compound  symmetry  expt.  functional  result
Mn2SiSe4  Pnma  -  HSE06  theoretical E_g^dir 1.87 eV
BCoW  Pnma, no. 62  density 13.69 g/cm³  PBE  crystal density 13.65 g cm⁻³; E_coh per atom 6.99 eV atom⁻¹; total density of states (TDOS) at E_F 0.22 per eV per atom
N4Th3  R-3m, no. 166  -  r2SCAN+rVV10  G 55 GPa; Young modulus 148 GPa
V3NF3  P-4m2  -  r2SCAN+U  largest site-resolved magnetic moment 2.20 μB; spontaneous magnetization 0.00 T; energy by which FM order is favored over the best competing order -239.4 meV per magnetic atom